Simulation summary

substitutional nitrogen impurity (N_O) in amorphous In-Ga-Zn-O of composition In:Ga:Zn = 2:2:1, charge -1, as a nitride ion, with N bonded to Ga at 1.89 Å, Ga at 1.91 Å, In at 2.11 Å, In at 2.35 Å
functional: r²SCAN
remark: a learned potential made the glass
harmonic wavenumber of the highest localised defect vibration (host immobilised): 667 cm-1
net Bader charge of that nitrogen atom: -1.61 e

diamond cubic Si, defect pair of a C substitutional and an interstitial F atom, minimum-energy configuration at every charge state
functional: HSE06
relaxation volume in charge state +1 with the Fermi level at the valence band maximum: -12.3 Å³
Ω_rel for q = +1 with E_F at the conduction-band minimum: -15.1 Å³
lowest (most negative or least positive) strain derivative of the formation energy among defect orientations, (001) biaxial tension, charge state +1, Fermi level at the valence band maximum: 76 meV/%
maximum dE_f/dε over defect orientations for biaxial tensile strain in the (001) plane, q = +1, E_F at the VBM: 103 meV/%
strain derivative of the defect formation energy for uniaxial stress along [110] (tensile strain positive), charge state +1, E_F at the VBM, minimum over defect orientations: -10 meV/%
max ∂E_form/∂ε for [110] uniaxial stress, tension positive, maximum taken over orientations, charge state q = +1, ε_F = VBM: 90 meV/%

Si substituting for Ga, with H added, near the a-Al₂O₃/a-InGa₃Zn₂O₈ interface, distance from interface 1 into the amorphous InGa₃Zn₂O₈: 2.0 Å
functional: HISS
remark: one site in one model; the glass itself may hold the carrier; the passivant doesn't stay bonded at the defect; includes a wider rearrangement of the stack; its depth differs with its charge; the same calculation in HSE06 missed its lab check
(+2/0) charge transition level above the VBM of amorphous InGa₃Zn₂O₈: 3.60 eV

amorphous oxide of In and Ga in the atomic ratio 1:1, O atom (bonded to 4 In; 3.28 Å from the defect) at an O vacancy (charge 0; the missing O was bonded to 3 In; nearest metals In at 1.8 Å, In at 2.0 Å, In at 2.0 Å, Ga at 3.2 Å and In at 3.6 Å)
functional: r²SCAN
remark: not checked against measurements; a learned potential made the glass; with the core hole its sign may differ
O 1s BE shift (initial state only) vs. mean O BE of the defect-free film: 0.13 eV
initial-state ΔBE(O 1s) vs. the same atom without the defect: 0.07 eV

S segregated at the Σ5 (210)[001] symmetric tilt grain boundary in fcc Ir, 1 solute atom per 0.83 nm²
functional: PBEsol
remark: the same calculation in r2SCAN missed its lab check
solute segregation energy to the lowest-energy site from a substitutional site in bulk Ir (negative if bound): -1.91 eV

gas-phase dissociation SnF4(PMe3) → SnF3(PMe3) + F
functional: B2GP-PLYP-D3(BJ)//ωB97X-D3(BJ)
remark: not checked against measurements
bond cleavage energy at 0 K: 4.87 eV

HF₂⁻-mediated Y–O bond scission in the Y₂O₃ model cluster Y(OH)F(H₂O)-OY(OH)₂(H₂O) in water, explicit solvation by 3 extra H2O, etchant conc. 1 M, alternate mechanism to the lowest found, via initial addition of the new ligand to the metal
functional: LC-ωPBE-D3(BJ)/SMD//B3LYP-D4
remark: this method missed its lab check; the metal has fewer neighbors than in many solids, so may react far more easily than its film; the metal may hold too few waters; ωB97M-V's barriers on metals are below measured ones; forms with a further bridge, which can be much lower, were left out
Gibbs free energy barrier at 25 °C (largest rise from the reactants or any preceding minimum): 45.4 kJ mol⁻¹

3-layer stack of WSi2N4 in AbBcBbA CaAbAaC AbBcBbA stacking, stacking sequence read from the bottom up, capital letters denote anions
functional: rev-vdW-DF2
remark: not checked against measurements
atom-averaged electrostatic potential of layer 2 minus that of layer 1 (counting from the bottom): -132.0 mV
atom-averaged electrostatic potential of layer 3 minus that of layer 2 (counting from the bottom): 132.0 mV